First-principles data

Compound  Case  Functional  Remark  χ (bulk CBM, two-surface average) [eV]
freestanding (010)-oriented HfO2 thin film 4 cation layers thick, cut from the ferroelectric orthorhombic Pca2_1 phase  polar axis c, in-plane lattice relaxed, with areas as cut, bare  one-shot HSE06 on r2SCAN+rVV10 orbitals and geometries  not checked against measurements; the k-mesh can miss a band edge  2.47
a free-standing (110) film of 2 cation layers cut from non-polar orthorhombic (Pbcn) ZrO2  indexed on a 5.0 × 5.6 × 5.2 Å cell, bare, held to its symmetry  one-shot HSE06 on r2SCAN+rVV10 orbitals and geometries  not checked against measurements; the Pbcn crystal isn't quite a minimum; keeps its phase only while its symmetry is held; the k-mesh can miss a band edge  1.10